Computed values

According to r2SCAN with half a core hole, an O atom (of a hydroxyl; neighbours Ga at 1.90 Å (which has 4 O), In at 2.29 Å (5 O); H at 0.985 Å; 0.98 Å from the defect) at interstitial H (charge +1; as a hydroxyl; nearest metals Ga at 2.4 Å, Zn at 2.5 Å, In at 2.7 Å, Ga at 2.8 Å and In at 3.1 Å) in amorphous InGaZnO4 (1 eV broadening, energy scale calibrated to ZnO's measured peak) (remark: not checked against measurements; a learned potential made the glass) has an O K-edge σ_abs at peak 1 of 2 of 0.75 Mb and an O K-edge absorption cross section at the 2nd of 2 peaks of 1.44 Mb.